r²SCAN predicts that Ni₂Bi₃ (R3̄c, No. 167) has a formation enthalpy of 0.03 eV atom⁻¹.
r2SCANh gives AlGeTe (R3̄m, No. 166) a formation enthalpy of -0.38 eV atom⁻¹.